Simulation summary

Formula; Space group; Method; Remark; Result
tetragonal RhPd; I41/amd; GGA-PBEsol; without LO-TO splitting; ω_max(Γ) 242 cm⁻¹
trigonal Ba2YS3; P-3m1; r²SCAN; -; c-axis resistivity scaling figure of merit (ρ0λ) 94.42 10⁻¹⁶ Ω m²
monoclinic KC2N2Br; C2/m; r²SCAN; -; compression modulus 13 GPa
tetragonal WFe4; I4/mmm; GGA-PBEsol; -; compression modulus 238 GPa